First-principles data

Within DFT-r2SCAN, CaF2 [Fm-3m] (fluorite-type structure, in tension along [110], other stresses relaxed) (remark: past the first instability in r2SCAN) is found to have a shortest Ca–F bond length at peak stress among bonds present in the unstrained crystal of 2.25 Å, a d$_{max}$(Ca–F) at peak stress over pairs that are neighbors at zero strain of 2.74 Å, a min. F-F distance at max. stress (neighbors defined at zero strain) of 2.64 Å and a longest F–F bond length at peak stress (bonds as defined in the unstrained crystal) of 2.99 Å.